HSE06+D3 gives orthorhombic ordered Cs1.5K0.5WS4 in Pbcn a formation energy of -1.07 eV per atom.
r²SCAN predicts that tetragonal Ni2 Pt3 in I4/mmm has a formation energy of -0.12 eV per atom.
r²SCAN predicts that tetragonal Ca15 O32 Ru1 in I4/mmm has a formation energy of -1.91 eV per atom.
r²SCAN predicts that tetragonal Cu2 N1 Ni1 in P4/mmm has a formation energy of 0.26 eV per atom.
r²SCAN gives triclinic Al1 Br6 Ni1 Tl1 in P-1 a formation energy of -1.02 eV per atom.
r²SCAN gives orthorhombic Au3 Ca1 Cu1 Si4 Y3 in Cmcm a formation energy of -0.76 eV per atom.
r²SCAN gives Ta6MoN7 in P31 a formation energy of -1.21 eV per atom.
r²SCAN+rVV10 predicts that monoclinic F11 Sr3 Ta1 in P21/c has a formation energy of -4.02 eV per atom.
r²SCAN predicts that HoNi4In in Cmmm has a formation energy of -0.32 eV per atom.
r²SCAN gives trigonal In18 N19 Zr36 in P3m1 a formation energy of -1.21 eV per atom.
r²SCAN gives hexagonal Fr2 O9 Si4 in P63/m a formation energy of -2.77 eV per atom.
r²SCAN+rVV10 gives triclinic Au7 F48 Ru1 Sb7 Sn1 in P1 a formation energy of -2.00 eV per atom.
HSEsol gives trigonal B8 Ba24 Ir1 O24 Sb7 in P-3m1 a formation energy of -2.41 eV per atom.
HSE gives Rb2Zn2BeSe4 in Ibam a formation energy of -1.05 eV per atom.
r²SCAN+rVV10 gives triclinic In3 Li3 Mg2 S13 Se2 Zn7 in P1 a formation energy of -1.08 eV per atom.
r²SCAN+rVV10 predicts that half-Heusler TiCoSb in F-43m has a formation energy of -0.67 eV per atom.